{"compound": "uncharged aqueous species [Zr(O₂)(OH)₂(H₂O)₂]", "system": "roughly trigonal prismatic, singlet, ligand bound by 2 O; ligand, in any protonation state: peroxide", "method": "ωB97M-V/SMD//B3LYP-D4 with no outer waters", "Zr–ligand Wiberg bond order (O donor)": 0.71, "Zr-OH bond order (Wiberg)": 0.81, "WBI for the Zr–O_water bond": 0.30}
{"compound": "uncharged aqueous species [Zr(NO₃)(OH)₃(H₂O)₂]", "system": "distorted octahedral, singlet, ligand bound by 1 O; ligand, in any protonation state: nitrate", "method": "ωB97M-V/SMD//B3LYP-D4 with no outer waters", "Zr–ligand Wiberg bond order (O donor)": 0.33, "smallest WBI between Zr and coordinated OH⁻": 0.87, "highest Wiberg bond index (WBI) between Zr and a hydroxide ligand": 0.93, "smallest Wiberg bond order among the Zr–OH2 bonds": 0.29, "largest Zr–water Wiberg bond order": 0.30}